Simulation summary

crystal & symmetry & theory & remark & formation energy from the elements [eV atom⁻¹] \\
\hline
SnGe3STeSe2 & Aem2 & DFT-PBEsol & doubtful: the cell's symmetry or starting geometry may have kept it from a lower structure & -0.24 \\
monoclinic Ta$_4$V$_3$CrFe$_4$ & #10 & DFT-PBEsol & - & -0.23 \\
MgScS2 & R-3m & SCAN & - & -1.82 \\
hexagonal MnOs$_6$Ga & #187 & optB88-vdW & doubtful: it includes the strain energy of another functional's geometry & 0.20 \\
hexagonal CaSc$_2$HfO$_6$ & #187 & DFT-PBEsol & - & -3.17 \\
orthorhombic ScRh$_4$Al$_3$ & #47 & WC & doubtful: it includes the strain energy of another functional's geometry & -1.07 \\
orthorhombic AuNa$_2$AsS$_4$ & #31 & DFT-PBEsol & - & -0.48 \\
orthorhombic Pd$_5$Ga & #59 & revTPSS & doubtful: it includes the strain energy of another functional's geometry & -0.35 \\